[harmonic transition-state theory on optB88-vdW//rev-vdW-DF2] reaction Ni(CH2CHCH2)(Cp)* + H* → Ni(CH2CHCH2)* + CpH* on Al-terminated Ni2Al3(10-11) (remark: the same calculation in rev-vdW-DF2 missed its lab check on barriers; the path may rise further; only an estimate, as no saddle converged): lg(kf/s⁻¹) at 200 °C, site-normalised, unit coverages = 7.6, lg(kf/s⁻¹) at 300 °C, site-normalised, unit coverages = 8.3, lg(kf/s⁻¹) at 400 °C, site-normalised, unit coverages = 8.8, log10 of the reverse reaction rate per site in s⁻¹ at unit coverages and 300 °C = -13.3
[harmonic transition-state theory on r2SCAN+rVV10//rev-vdW-DF2] elementary step Al(N(CH₃)₂)2* + RuF₅* → Al(N(CH₃)₂)2F* + RuF₄* on RuAl(110) with mixed Al/Ru termination (remark: the same calculation in rev-vdW-DF2 missed its lab check on barriers; a lower path, on which other bonds change too, may exist; the slab's lower magnetic state isn't used): lg(kf/s⁻¹) at 200 °C, site-normalised, unit coverages = 5.7, lg(kf/s⁻¹) at 300 °C, site-normalised, unit coverages = 7.0, lg(kf/s⁻¹) at 400 °C, site-normalised, unit coverages = 7.9
[harmonic transition-state theory on optB88-vdW//rev-vdW-DF2] surface reaction CH₃OH* → CH₃* + OH* on Rh(111) precovered with 1.9 (EtCp)/nm², surface cell area 1.57 nm² (remark: the same calculation in rev-vdW-DF2 missed its lab check on clean surfaces' barriers): log10(kf/s⁻¹) at 200 °C = -9.2, log10(kf/s⁻¹) at 300 °C = -5.5, log10(kf/s⁻¹) at 400 °C = -2.8, log10 of the reverse reaction rate per site in s⁻¹ at unit coverages and 300 °C = -6.2, log10 of the reactive sticking probability at 300 °C, assuming no blocking by the layer = -15.2
[harmonic transition-state theory on r2SCAN+rVV10//rev-vdW-DF2] reaction Hf(N(CH3)2)Cp(NH)* + H* → HfCp(NH)* + HN(CH3)2* on Hf/N-terminated HfN(100) (remark: the same calculation in rev-vdW-DF2 missed its lab check on barriers; a lower minimum lies just before the saddle): lg(kf/s⁻¹) at 200 °C, site-normalised, unit coverages = -8.8, lg(kf/s⁻¹) at 300 °C, site-normalised, unit coverages = -4.9, lg(kf/s⁻¹) at 400 °C, site-normalised, unit coverages = -2.1
[harmonic transition-state theory on RPBE//rev-vdW-DF2] reaction Al(CH3)(Cp)* → Al(CH3)* + (Cp)* on Al/Cu-terminated θ-CuAl2(101): log10(kf/s⁻¹) at 200 °C = 10.8, log10(kf/s⁻¹) at 300 °C = 11.1, log10(kf/s⁻¹) at 400 °C = 11.3, log10 of the reverse reaction rate per site in s⁻¹ at unit coverages and 300 °C = 9.7
[harmonic transition-state theory on r2SCAN+rVV10//rev-vdW-DF2] AlCl₂–Cl bond-breaking step AlCl₃* → AlCl₂* + Cl* on Al-terminated Al₃Ta(110) with 3.6 N(CH₃)₂ nm⁻² preadsorbed, surface cell area 1.4 nm² (remark: the same calculation in rev-vdW-DF2 missed its lab check on clean surfaces' barriers; no saddle, and the path may rise further; may be too fast, as any rise to the separated fragments isn't counted): log10(kf/s⁻¹) at 200 °C = 2.5, log10(kf/s⁻¹) at 300 °C = 4.2, log10(kf/s⁻¹) at 400 °C = 5.5, log10 of the reactive sticking probability at 300 °C, assuming no blocking by the layer = 0.0
[harmonic transition-state theory on optB88-vdW//rev-vdW-DF2] SiH₃CH₃* → SiH₂CH₃* + H* on Si-terminated C54-TiSi₂(111) with preadsorbed CH₃ at 10.3 nm⁻², surface cell area 1.36 nm² (remark: the same calculation in rev-vdW-DF2 missed its lab check on clean surfaces' barriers; the surface itself rearranges; the layer rearranges into a lower form than its reference; the layer has a lower arrangement that the search missed; the barrier may be too high, as the path starts above the reactants' lowest state; counts from the reactant's rearranged layer; may include a further rebuilding of the surface): log10(kf/s⁻¹) at 200 °C = -14.9, log10(kf/s⁻¹) at 300 °C = -10.5, log10(kf/s⁻¹) at 400 °C = -7.3
[harmonic transition-state theory on r2SCAN+rVV10//rev-vdW-DF2] reaction SiH3N(CH3)2* → N(CH3)2* + SiH3* on Si-terminated PtSi(011) (axes b < a < c) precovered with 3.8 N(CH3)2 per nm², surface cell area 1.58 nm² (remark: the same calculation in rev-vdW-DF2 missed its lab check on clean surfaces' barriers; may be too fast, as any rise to the separated fragments isn't counted): log10(kf/s⁻¹) at 200 °C = 7.9, log10(kf/s⁻¹) at 300 °C = 8.8, log10(kf/s⁻¹) at 400 °C = 9.4